ordered PdTe$_{0.5}$Se$_{0.5}$ (space group P$\bar{6}$m2), 2 GPa by GGA-PBEsol → atomic volume 22.7 Å3/atom
GaNiRuTi (space group P4mm) by PET-OMat-S (machine-learned potential) → G$_{H}$ 77.61 GPa, E$_{Hill}$ 202.9 GPa, elastic modulus C$_{11}$ 269.6 GPa, elastic modulus C$_{12}$ 138.4 GPa, elastic modulus C$_{13}$ 116.2 GPa, elastic modulus C$_{33}$ 301.5 GPa